Simulation summary

Compound	System	Functional	Remark	NQCC C_Q for ¹⁷O [MHz]
amorphous indium gallium zinc oxide with an atomic ratio of In:Ga:Zn = 5:1:6	O atom (bonded to 1 In and 2 Zn; to 2 In and 2 Zn without the defect; 3.41 Å from the defect) at interstitial H (charge -1; as H on metal; nearest metals Zn at 1.6 Å, Zn at 1.7 Å, In at 2.7 Å, In at 3.4 Å and Ga at 3.6 Å)	HSE06 on r2SCAN geometries	such values missed their lab check; a learned potential made the glass; usually not the lowest form at this charge; includes a lasting rearrangement of the glass	3.91